Computed values

According to r²SCAN, tetragonal Ti$_{2}$AuSn (P4/mmm) has a σ$_{abs}$/V for a small spherical nanoparticle in water at λ = 400–700 nm of 14 μm²/μm³ and a σ$_{abs}$/V for a small spherical nanoparticle in water at λ = 700–1350 nm of 5.0 μm²/μm³.
At the r²SCAN level, tetragonal Zr$_{3}$Au$_{2}$ (P4/mmm) shows a net μ$_{spin}$ (SOC) of 0.34 μB per formula unit.
According to r²SCAN, tetragonal Rh$_{2}$NiGa (P4/mmm) has a principal EFG component V$_{zz}$ at the Ga site of 1.84 ×10²¹ V/m², an asymmetry parameter of the electric field gradient at Ga of 0.00, a size of the Ga NMR quadrupolar coupling C$_{Q}$ of 7.59 MHz and a highest Ga NQR frequency of 3.80 MHz.
At the r²SCAN level, hexagonal La$_{3}$NiIr$_{2}$Zn$_{3}$ (P-62m) shows a g(E$_{F}$) of 0.60 per eV per atom.